Task: estimate the PBEsol result for rhombohedral ordered Ga0.25Al0.75Sb in #160.
Answer: average volume per atom 29 Å^3/atom

Task: estimate the PBEsol result for monoclinic Al2In4NAs5 in #6.
Answer: highest Γ-point phonon frequency of the simulation cell 480.2 cm⁻¹